DFT results

According to r²SCAN, Hf5Ga2C3 (space group R-3m) (+1.6% biaxial strain in the (10-10) plane, other dimensions held) has an average DOS within approximately ±0.2 eV of the Fermi level of 0.245 states/eV per atom, an elastic strain energy of 9.329 meV per atom and a half-trace of the in-plane stress tensor (compression negative) of 5.891 GPa.

At the r²SCAN level, Sn3As2Se6 (space group #147) shows an E_form of -0.2 eV per atom.

According to GGA-PBEsol, Mg4ZnCdSe6 (space group C2) has a hole effective mass (harmonic mean over directions) of 0.406 m_0 and a median of the optical transition energies of 4.763 eV.

At the rSCAN level, CdZn2S3 (space group #156) shows a calculated smallest direct gap of 1.995 eV.

According to HSE06+D3(BJ), ordered ZrI2.5Cl0.5 (space group #38) (remark: doubtful: this method may have relaxed the cell to another structure than the given one) has a cell volume per atom of 35 A^3/atom.

At the SevenNet-0 (machine-learned potential) level, ordered In0.8Ga0.2P0.2Sb0.8 (space group #44) shows an E_form of -0.1 eV per atom.

According to GGA-PBEsol, MnRuPt6 (space group #225) (remark: doubtful) has an average DOS within approximately ±0.4 eV of the Fermi level of 1.034 states/eV per atom.

At the HSE level, MgCdZn4O6 (space group #156) shows a calculated band gap of 1.8 eV.

At the r2SCAN+D3(BJ) level, C12H12Cl4CuN2 (space group #2) shows an E_form of -0.2 eV per atom.

According to GGA-PBEsol, KH2PO3Se (space group #8) has a calculated band gap of 3.9 eV.

At the DD-RSH-CAM level, Cs2UO2Cl4 (space group #12) shows a calculated smallest direct gap of 7.077 eV.

At the r²SCAN level, C14H14NiO16 (space group #2) shows a conduction-band effective mass of 2.46 m_0.